Calculated properties

With transition-state theory on r²SCAN+rVV10, we obtain for tetrakis(dimethylamido)hafnium adsorbed on a full inhibitor layer of pyrrole (bound by pyrrole → C4H4N* + ½ H2; 4.0 per nm²) on bare Cu(111) surface (1.48 nm² cell, gas at 10 Pa) (remark: not checked against measurements; with estimated vibrations) a base-10 logarithm of the equilibrium fractional coverage of the intact adsorbate at 250 °C, without reactions of -8.1. With HSE06 hybrid DFT, we obtain for substitutional iron on the indium site (Fe_In) in zinc-blende indium phosphide (net spin 5 μB at charge 0 and 4 μB at charge -1) (remark: this level is far from its measurements; such values missed their lab check) a Franck–Condon shift dFC in charge state 0, from the geometry of charge state -1 of 0.12 eV, a Huang–Rhys factor for lattice relaxation after the charge-state change -1 → 0, evaluated in charge state 0 of 5.1, an effective phonon energy ħΩ in charge state 0, along the 0/-1 configuration coordinate of 21 meV, a Franck–Condon shift dFC in charge state -1, from the geometry of charge state 0 of 0.12 eV, a Huang–Rhys factor for lattice relaxation after the charge-state change 0 → -1, evaluated in charge state -1 of 5.0 and an effective phonon energy ħΩ in charge state -1, along the 0/-1 configuration coordinate of 22 meV. Calculations on the reaction [C4H9S]* + HfI4 → I* + [C4H9S]HfI3 at a full inhibitor layer of butanethiol (bound by BuSH + OH* → C4H9S* + H2O; 3.3 per nm²), less one molecule per cell, on amorphous HfO2 with 6.7 OH per nm² (1.19 nm² cell) with optB88-vdW//r²SCAN+rVV10 (remark: not checked against measurements; in the adsorbed product the ligand only bridges to the surface; one patch of a glass that a learned potential made) yield a ΔE, separated reactants → adsorbed products of -1.45 eV. Calculations on a phosphorus interstitial defect (P_i) in RhSi (rhodium silicide) [Pnma, orthorhombic] with PBEsol + defect scattering theory (remark: not checked against measurements; only the initial slope, as a whole at.% may add far less; a host atom left its site as it relaxed; may depend on the cell's size; may not be converged with the cell's size) yield an orientationally averaged specific residual resistivity (dilute limit) of 210 μΩ cm per at.%. Calculations on the B2(a) → 2 B(a) step on a CoSi2(111) slab with Si termination with optB88-vdW//rev-vdW-DF2 (remark: not checked against measurements) yield a reaction energy relative to isolated adsorbed species, without coadsorbate interactions of 0.93 eV. Calculations on an In atom (bonded to 3 C, and to O of the surface) of intact adsorbed InEt3 on hydroxylated α-Al2O3(0001), with 15.3 bridging OH per nm² (coverage 0.73 per nm²) with HSE06 ΔSCF on r²SCAN+rVV10 geometries (remark: not checked against measurements) yield a core-level In 3d5/2 binding-energy shift (relative to In bonded to 3 C in gaseous InEt3) of -1.94 eV. Calculations on V_O defect in the interface region of a-HfO2 on a-InGaZnO4 (0.5 Å into the amorphous InGaZnO4 from interface 2, total charge +2, reaction: H in the O vacancy + H on a nearby anion → the vacancy + H2) with HISS + transition-state theory with a kT/h prefactor (remark: one path at one site in one model; the reactants have a lower arrangement; not checked against measurements) yield a log10(k_forward [s⁻¹]), ZPE included, at 125 °C of 5.2 and a log10(k_forward [s⁻¹]), ZPE included, at 400 °C of 8.6. Calculations on AlCl(ad) + H(ad) → Al(ad) + HCl(ad) on Al/Ni-terminated NiAl(110) with rev-vdW-DF2 (remark: this method puts whole depositions too far uphill) yield a reaction energy relative to isolated adsorbed species, without coadsorbate interactions of 2.20 eV. Calculations on AlH2(N(CH3)2)* → AlH(N(CH3)2)* + H* on Al-terminated RuAl(100) with optB88-vdW//rev-vdW-DF2 (remark: this method puts whole depositions too far uphill) yield a reaction energy relative to isolated adsorbed species, without coadsorbate interactions of 0.49 eV. With ωB97M-V//ωB97X-D3(BJ), we obtain for the gas-phase reaction HfCpCl3 + SiH(OSiH3)3 → HfHCl3 + Si(OSiH3)3(cyclo[CHCHCHCHCH]) (second reactant: a molecular model of a hydride; surface modeled: silica) (remark: another of the model's groups binds in the highest saddle, which may lie too low) an Eckart tunnelling correction κ for the highest-energy TS at 100 °C of 1, an Eckart tunnelling correction κ for the highest-energy TS at 200 °C of 1, an Eckart tunnelling correction κ for the highest-energy TS at 300 °C of 1 and an Eckart tunnelling correction κ for the highest-energy TS at 400 °C of 1. Calculations on Hf(NMe2)4 adsorbed on a free monolayer of h-BN (coverage 0.74 per nm², intact) with HSE06-D3//r²SCAN+rVV10 (remark: not checked against measurements) yield an adsorption energy (negative if bound) of -0.71 eV. With HSE06//r²SCAN+rVV10, we obtain for the removal of one surface atom as GeCl(g) on Si0.5Ge0.5(100)-(2×1), initially with one H on each dimer atom, in which 4.9 H per nm² have been swapped for Cl (1.23 nm² cell) (remark: not checked against measurements; an upper bound; one random arrangement of the alloy) a lowest removal energy found among the sites, with any ligands supplied by the surface of 4.85 eV. Calculations on the electron-induced dipolar dissociation of gaseous GeO(OH)2 into GeO(OH)⁺ and OH⁻ with PBE0-D3(BJ)//ωB97X-D3(BJ) (remark: not checked against measurements) yield a thermochemical threshold at 0 K of 11.57 eV. With B2GP-PLYP-D3(BJ)//ωB97X-D3(BJ), we obtain for the gas-phase dissociative electron attachment e⁻ + Mo(NtBu)2(OH) → Mo(NtBu)2⁻ + OH (remark: not checked against measurements) a thermochemical threshold at 0 K of 3.76 eV. With RPBE on rescaled r²SCAN geometries, we obtain for a free-standing (111) slab, 0.71 nm thick, of Al3Sc (scandium trialuminide) [Pm-3m, cubic] (3 atomic layers, with 3.5 F atoms/nm² adsorbed in an ordered layer on the top face, 300 K, current along [1-21]) (remark: not checked against measurements) a G_ball/W of 2.67 G₀/nm, a Sharvin conductance per unit cross section GSh/A of 0.289 ×10¹⁵ S/m², a per-area ballistic conductance ratio (G/A)/(G/A)_bulk of 0.520, a bulk-normalized conductivity (CRTA, same τ as bulk) of 0.226 and a ballistic conductance ratio G/G_clean (same crystallographic direction) of 0.824. With ωB97M-V//ωB97X-D3(BJ), we obtain for the gas-phase EI fragmentation pathway MoO2F2 + e⁻ → MoOF2 + O⁺ + 2e⁻ (remark: not checked against measurements) a thermochemical threshold at 0 K of 19.85 eV. Calculations on Pca21-phase Hf0.5Zr0.5O2 with germanium on 3.12% of its cation sites and charge-uncompensated vacancies on 1.56% of its O sites (stress-free, one quasi-random Zr16Hf15GeO63 cell) with r²SCAN+rVV10 yield a calculated density of 8.063 g/cc and an effective infrared-active mode frequency of 300 cm^-1. Calculations on the reaction MoH2Cp2(g) + 20/3 O3(g) → Mo(s) + 10 CO2(g) + 6 H2(g) with ωB97M(2) with measured sublimation enthalpies (remark: the same calculation in ωB97M-V missed its lab check) yield an enthalpy change of the reaction at 298 K of -54.96 eV. Calculations on the reaction NH2* + butanal → N=C4H8* + H2O on AlN(0001) with three NH2 and one NH3 per four surface Al atoms (1.00 nm² cell, gas at 10 Pa) with transition-state theory on optB88-vdW//r²SCAN+rVV10 (remark: r2SCAN+rVV10 missed its lab check on sticking probabilities; a higher saddle may lie on the way; a lower path may exist; a lower, reacted state exists; other bonds change too; the polar slab has an unscreened field; with estimated vibrations) yield a base-10 logarithm of the per-site net rate in s⁻¹ at 150 °C, assuming no competing reactions of -20.6, a base-10 logarithm of the per-site net rate in s⁻¹ at 250 °C, assuming no competing reactions of -17.0, a base-10 logarithm of the per-site net rate in s⁻¹ at 350 °C, assuming no competing reactions of -14.5 and a base-10 logarithm of the per-site net rate in s⁻¹ at 450 °C, assuming no competing reactions of -12.7. Calculations on the gas-phase oxidative addition Cu(hfac) + SiH4 → CuH(SiH3)(hfac) (hfac: hexafluoroacetylacetonate) with ωB97X-D3(BJ) (remark: a species has a lower, rearranged form; a species is a high-lying triplet, not what would really form) yield a Hirshfeld charge of the copper atom in the product of 0.50 e. Calculations on Pt in place of one Al atom 4.7 Å below the Al-terminated θ-CuAl2(001) surface with BEEF-vdW on rescaled rev-vdW-DF2 geometries (remark: the same calculation in rev-vdW-DF2 missed its lab check on pure metals) yield a formation energy of substitutional Pt on the Al site (referenced to the elemental solids) of -1.02 eV. With HSE06 on r²SCAN+rVV10 geometries, we obtain for a proton bound to O at the 180° domain wall on (010) in polar orthorhombic (Pca21) HfO2 (with the tetragonal pattern reversed and the polar layers in register, which is locally Pbca, charge +1, defect at (0.25, 0.75, 0.25) of the non-polar parent's cell, 3-fold O site, one defect per 53 Å² of wall, wall moving with oxygen crossing the cation plane) (remark: not checked against measurements) a ΔE‡ for motion of the undefected domain wall, same area of wall of 0.930 eV. With ωB97M-V//ωB97X-D3(BJ), we obtain for the gas-phase reaction Mo(CO)5 + Si(OH)2(OSiH3)2 → MoH(OSi(OH)(OSiH3)2)(CO)5 (second reactant: a molecular model of a geminal silanol; surface modeled: silica) (remark: not checked against measurements) an enthalpy change of the reaction at 298 K of -37.1 kJ/mol, a molar Gibbs energy change on reaction at 100 °C and a pressure of 1 bar of 36.2 kJ/mol, a molar Gibbs energy change on reaction at 200 °C and a pressure of 1 bar of 56.5 kJ/mol, a molar Gibbs energy change on reaction at 300 °C and a pressure of 1 bar of 76.7 kJ/mol and a molar Gibbs energy change on reaction at 400 °C and a pressure of 1 bar of 96.7 kJ/mol. Calculations on RuF3* on Ru(0001) with detailed balance with unit sticking on RPBE//rev-vdW-DF2 (remark: the same calculation in rev-vdW-DF2 missed its lab check on binding energies; some starts fell apart, so it may be short-lived) yield a log₁₀ of the desorption rate coefficient in s⁻¹ at 200 °C of -14.1, a log₁₀ of the desorption rate coefficient in s⁻¹ at 300 °C of -8.4 and a log₁₀ of the desorption rate coefficient in s⁻¹ at 400 °C of -4.3.